{"compound": "a-WO3 with 4.1 OH/nm² (W native oxide model)", "system": "reaction O-H* + MoCl5 → O-MoCl4* + HCl at a full inhibitor layer of trimethoxy(propyl)silane (bound by Si(nPr)(OMe)3 + H* → SiC5H13O2* + CH4O; 2.0 per nm²), less one molecule per cell,, 1.46 nm² cell, gas at 10 Pa", "method": "transition-state theory on rev-vdW-DF2//r2SCAN+rVV10", "remark": "not checked against measurements; from a constrained structure, not a true saddle; one patch of a glass that a learned potential made; with estimated vibrations", "base-10 logarithm of the per-site net rate in s⁻¹ at 250 °C, assuming no competing reactions": -1.9, "base-10 logarithm of the per-site net rate in s⁻¹ at 400 °C, assuming no competing reactions": -1.5, "base-10 logarithm of the per-site net rate in s⁻¹ at 550 °C, assuming no competing reactions": -1.3}